DFT results

Sr$_{2}$Cu$_{3}$Ge$_{5}$ (Ibam, No. 72) was studied in r²SCAN, where its average volume per atom equals 19 Å^3/atom.
Within r²SCAN, NbRuP (Pnma, No. 62) is found to have a mass per unit volume of 8.84 g cm⁻³, an E$_{compound}$ − E$_{competing}$ phases of -153 meV/atom, an atomisation energy per atom of 6.30 eV per atom and a density of states at the Fermi energy of 0.22 per eV per atom.